DFT results

According to LDA, Sr2SI2 (P-3m1, No. 164) has a V/N of 34.4 Å³/atom.
According to PET-OMAD-S (machine-learned potential), TiAl (Pnma, No. 62) has a V/N of 15.9 Å³/atom.
According to PET-OMAD-S (machine-learned potential), Ti5Nb3 (P4/mmm) (remark: without LO-TO splitting) has a maximum zone-center phonon frequency (no LO-TO splitting) of 230 cm^-1.
At the HSE06 level, MgCdTe2 (P-4m2, No. 115) shows a V/N of 34.5 Å³/atom.